Computed values

We ran r²SCAN on La3Ag4Zn4 (space group Immm) and found that its imaginary part of the interband dielectric function at 3 eV is 4.7 and its imaginary part of the interband dielectric function at 5 eV is 6.2.

When LaRuGe2Si (space group I4mm) is calculated with r²SCAN, the intensity reflection coefficient at 450 nm is 48 %, the intensity reflection coefficient at 550 nm is 55 %, the intensity reflection coefficient at 633 nm is 58 % and the intensity reflection coefficient at 650 nm is 58 %.

We ran r²SCAN on Sr2Ca7Mg2 (space group C2/m, No. 12) and found that its principal component of the electric field gradient at the strontium site is -1.83 ×10²¹ V/m², its Sr-site field-gradient asymmetry parameter is 0.88, its Sr quadrupolar coupling constant CQ (absolute value) is 13.5 MHz, its highest Sr NQR frequency is 2.10 MHz, its principal component of the electric field gradient at the magnesium site is -0.25 ×10²¹ V/m² and its Mg-site field-gradient asymmetry parameter is 0.50.

We ran HSE06 on Cs2Pd2NpS4 (space group C2/m, No. 12) and found that its calculated bandgap energy is 0.00 eV.

When CsCl-type TmCd (space group Pm-3m, No. 221) is calculated with r²SCAN, the intensity reflection coefficient at 450 nm is 49 %, the intensity reflection coefficient at 550 nm is 50 %, the intensity reflection coefficient at 633 nm is 52 % and the intensity reflection coefficient at 650 nm is 52 %.

When MgMn4O8 (space group R-3m, No. 166) is calculated with r²SCAN+U, the C11 is 285 GPa, the C12 is 79.3 GPa, the C13 is 45.5 GPa, the C33 is 128 GPa, the C44 is 46.4 GPa and the C14 is -1.0 GPa.

When La2Pd4ZnAl3 (space group P-4m2, No. 115) is calculated with r²SCAN, the wavelength at the reflectance minimum is 410 nm and the reflectivity at the dip wavelength is 34 %.

When HfTaIr6 (space group P4/mmm) is calculated with r²SCAN, the DOS(EF) is 0.44 per eV per atom.

We ran r²SCAN+rVV10 on Y5Bi4S (space group I4/m, No. 87) and found that its formation energy per atom is -1.32 eV atom⁻¹.

We ran r²SCAN on Sc6MgZr (space group P4/mmm, No. 123) and found that its ρλ figure of merit along the worst transport axis is 54.3 ×10⁻¹⁶ Ω m².

We ran r²SCAN+U on CaFe4(PO4)4 (space group P1, No. 1) and found that its C44 is 15.7 GPa, its C55 is 19.0 GPa, its C66 is 5.0 GPa, its C14 is -3.9 GPa, its C15 is -0.5 GPa and its C16 is 4.5 GPa.

We ran r²SCAN on Ti2Pt2SnGe (space group Pm, No. 6) and found that its formation energy per atom is -0.94 eV atom⁻¹.

We ran r²SCAN on Mg4Sb2N (space group I4/mmm, No. 139) and found that its principal component of the electric field gradient at the antimony site is -2.81 ×10²¹ V/m², its Sb-site field-gradient asymmetry parameter is 0.00, its Sb quadrupolar coupling constant CQ (absolute value) is 36.8 MHz, its highest Sb NQR frequency is 11.1 MHz and its principal component of the electric field gradient at the nitrogen site is 0.02 ×10²¹ V/m².

We ran r²SCAN on SrMgAu10 (space group Pmmm) and found that its 5d orbital population per Au atom (occupied states) is 9.8 and its centroid of the occupied Au 5d PDOS (EF = 0) is -4.57 eV.

We ran r²SCAN+rVV10 on La3Pt2 (space group R-3m, No. 166) and found that its cohesive energy Ec including the spin-orbit interaction is 5.62 eV atom⁻¹.

We ran r²SCAN on LaMg9Pd3 (space group C2/m, No. 12) and found that its calculated bandgap energy is 0.00 eV.

When HfTi4Zn (space group P4/mmm, No. 123) is calculated with r²SCAN, the plasma frequency is 3.78 eV, the RMS Fermi velocity is 2.81 ×10⁵ m/s, the product of electrical resistivity ρ and carrier mean free path λ is 10.4 ×10⁻¹⁶ Ω m², the minimum plasma frequency is 3.27 eV, the largest intraband plasma frequency is 4.00 eV and the resistivity × MFP along the best axis is 8.91 ×10⁻¹⁶ Ω m².

We ran r²SCAN+rVV10 on RbPuCl6 (space group P-31c) and found that its ΔE_hull is 60 meV/atom, its cohesive energy is 3.48 eV atom⁻¹, its density ρ is 3.53 g/cm³ and its spin-orbit-corrected formation energy per atom is -1.965 eV atom⁻¹.

We ran r²SCAN on PdPt4Au (space group P4/mmm, No. 123) and found that its Pd magnetic moment is 0.28 Bohr magnetons.

When CoSb2O6 (space group P-31m, No. 162) is calculated with r²SCAN+U shifted to the HSE06 gap, the direct absorption edge (α = 1 μm⁻¹) is 3.71 eV, the calculated offset of the absorption onset above the band gap is 0.55 eV, the direct absorption edge (α = 10 μm⁻¹) is 4.94 eV, the absorption coefficient at 589 nm from direct transitions is 0.00 per μm and the η_max of an ideal 0.5 μm thick solar cell (direct transitions only) is 0.5 %.

When Sr2La2MgTi3O12 (space group P1) is calculated with r²SCAN + SOC, the valence-band spin splitting is 0.00 meV and the conduction-band spin splitting is 0.00 meV.

When C12H16Cl4N2O6Pt (space group P-1, No. 2) is calculated with HSE06, the calculated minimum direct energy gap is 2.63 eV, the calculated Eg (with SOC) is 2.33 eV and the calculated smallest same-k valence-to-conduction gap with SOC is 2.35 eV.

When orthorhombic GeTe is calculated with r²SCAN+rVV10, the mean Bader charge on germanium atoms is 0.41 e and the mean Bader charge on tellurium atoms is -0.41 e.

When WAs2 (space group Cmc21, No. 36) is calculated with r²SCAN, the imaginary part of the interband dielectric function at 3 eV is 17 and the imaginary part of the interband dielectric function at 5 eV is 18.